Calculated properties

## gas-phase dissociative ionization e⁻ + TeMe(SMe) → TeMe + SMe⁺ (rearranged) + 2 e⁻
B2GP-PLYP-D3(BJ)//ωB97X-D3(BJ) results
remark: not checked against measurements
0 K thermochemical limit for the reaction: 10.02 eV

## the gas-phase dissociative ionization e⁻ + Si(OMe)3(dmp) → Si(OMe)3 + dmp⁺ (rearranged) + 2 e⁻, dmp: 3-dimethylaminopropyl
PBE0-D3(BJ)//ωB97X-D3(BJ) results
remark: not checked against measurements
0 K thermochemical limit for the reaction: 8.88 eV

## gas-phase dissociative electron attachment e⁻ + SePhCl → SePh + Cl⁻
r2SCAN-D4//ωB97X-D3(BJ) results
remark: not checked against measurements
0 K thermochemical limit for the reaction: -1.10 eV

## the gas-phase dissociative ionization e⁻ + Ga(NMe2) → Ga + NMe2⁺ (rearranged) + 2 e⁻
r2SCAN-D4//ωB97X-D3(BJ) results
remark: not checked against measurements
0 K thermochemical limit for the reaction: 8.97 eV

## gas-phase dissociative ionization e⁻ + MoCl3(NCMe) → MoCl2(NCMe) + Cl⁺ + 2 e⁻, NCMe: acetonitrile
CCSD(T)//ωB97X-D3(BJ) results
remark: not checked against measurements
0 K thermochemical limit for the reaction: 15.86 eV

## gas-phase dissociative ionization e⁻ + Me2NNH2 → NMe2⁺ (rearranged) + NH2 + 2 e⁻, parent molecule: 1,1-dimethylhydrazine
PBE0-D3(BJ)//ωB97X-D3(BJ) results
0 K thermochemical limit for the reaction: 8.37 eV

## gas-phase dissociative electron attachment e⁻ + MgCp2(NH3) → MgCp(NH3) + Cp⁻
ωB97M-V//ωB97X-D3(BJ) results
remark: not checked against measurements
0 K thermochemical limit for the reaction: 1.72 eV

## gas-phase ion-pair formation e⁻ + GaCl2(hmds) → GaCl(hmds)⁺ + Cl⁻ + e⁻, hmds: bis(trimethylsilyl)amido
B2GP-PLYP-D3(BJ)//ωB97X-D3(BJ) results
remark: not checked against measurements
0 K thermochemical limit for the reaction: 7.25 eV

## gas-phase dissociative electron attachment e⁻ + Si(iBu)Cl3 → SiCl3⁻ + iBu
CCSD(T)//ωB97X-D3(BJ) results
remark: not checked against measurements
0 K thermochemical limit for the reaction: 1.02 eV

## gas-phase dissociative ionization e⁻ + Mo(CO)5(SMe2) → Mo(CO)4(SMe2) + CO⁺ + 2 e⁻
ωB97M-V//ωB97X-D3(BJ) results
remark: not checked against measurements
0 K thermochemical limit for the reaction: 15.68 eV

## dissociative ionization of gaseous MoCl5(NiPr2) into MoCl4(NiPr2) + Cl⁺ + 2 e⁻ by electron impact
r2SCAN-D4//ωB97X-D3(BJ) results
remark: not checked against measurements
0 K thermochemical limit for the reaction: 14.29 eV

## gas-phase dissociative ionization e⁻ + Sb(OH)(OiPr)2 → Sb(OiPr)2⁺ + OH + 2 e⁻
ωB97M-V//ωB97X-D3(BJ) results
remark: not checked against measurements
0 K thermochemical limit for the reaction: 10.54 eV

## gas-phase ion-pair formation e⁻ + YEt2(NH2) → YEt2⁺ + NH2⁻ + e⁻
CCSD(T)//ωB97X-D3(BJ) results
remark: not checked against measurements
0 K thermochemical limit for the reaction: 8.76 eV

## the gas-phase dissociative ionization e⁻ + SePhCl → SePh + Cl⁺ + 2 e⁻
CCSD(T)//ωB97X-D3(BJ) results
remark: not checked against measurements
0 K thermochemical limit for the reaction: 15.38 eV

## gas-phase dissociative ionization e⁻ + Mg(OH)(dmap) → Mg(OH) + dmap⁺ (rearranged) + 2 e⁻, dmap: 1-dimethylamino-2-propoxo
PBE0-D3(BJ)//ωB97X-D3(BJ) results
remark: not checked against measurements
0 K thermochemical limit for the reaction: 9.02 eV

## gas-phase dissociative electron attachment e⁻ + LaPhCl2 → LaPhCl + Cl⁻
B2GP-PLYP-D3(BJ)//ωB97X-D3(BJ) results
remark: not checked against measurements
0 K thermochemical limit for the reaction: 1.82 eV

## the gas-phase dissociative electron attachment e⁻ + YCl3(PMe3) → YCl2(PMe3)⁻ (as loosely held pieces) + Cl
B2GP-PLYP-D3(BJ)//ωB97X-D3(BJ) results
remark: not checked against measurements; a ground state's spin is unsure
0 K thermochemical limit for the reaction: 5.15 eV

## gas-phase dissociative electron attachment e⁻ + GeMe2(iPr) → GeMe(iPr)⁻ + CH3
CCSD(T)//ωB97X-D3(BJ) results
remark: not checked against measurements
0 K thermochemical limit for the reaction: 1.43 eV

## the gas-phase ion-pair formation e⁻ + Sb(OH)(OiPr)2 → Sb(OiPr)2⁺ + OH⁻ + e⁻
ωB97M-V//ωB97X-D3(BJ) results
remark: not checked against measurements
0 K thermochemical limit for the reaction: 8.84 eV

## the gas-phase dissociative ionization e⁻ + ScCl2(NHtBu) → ScCl(NHtBu)⁺ + Cl + 2 e⁻
r2SCAN-D4//ωB97X-D3(BJ) results
remark: not checked against measurements
0 K thermochemical limit for the reaction: 11.07 eV

## gas-phase ion-pair formation e⁻ + V(NMe2)2 → V(NMe2)⁻ + NMe2⁺ (rearranged) + e⁻
CCSD(T)//ωB97X-D3(BJ) results
remark: not checked against measurements
0 K thermochemical limit for the reaction: 8.50 eV

## gas-phase dissociative ionization e⁻ + HfF2(NMe2)2 → HfF2(NMe2) + NMe2⁺ (rearranged) + 2 e⁻
ωB97M-V//ωB97X-D3(BJ) results
remark: not checked against measurements
0 K thermochemical limit for the reaction: 9.80 eV

## gas-phase dissociative ionization e⁻ + TeMe(NEt2) → Te(NEt2) + CH3⁺ + 2 e⁻
ωB97M-V//ωB97X-D3(BJ) results
remark: not checked against measurements
0 K thermochemical limit for the reaction: 11.80 eV

## the gas-phase dissociative ionization e⁻ + Pt(OH)(dmap) → Pt(dmap) + OH⁺ + 2 e⁻, dmap: 1-dimethylamino-2-propoxo
B2GP-PLYP-D3(BJ)//ωB97X-D3(BJ) results
remark: not checked against measurements
0 K thermochemical limit for the reaction: 17.01 eV